Calculations on ZnSe in P6$_{3}$mc, No. 186 (keeping the ZnS lattice) with DFT (LDA) yield a theoretical min. direct gap of 1.962 eV. Experimentally, unstrained ZnSe (wurtzite, P63mc) has a band gap of 2.8 eV (0 K, direct).

With r2SCANh, we obtain for Pd3Nb2S8 in Pbam (-2.25% biaxial strain in the (001) plane, other dimensions held) a theoretical min. direct gap of 1.451 eV.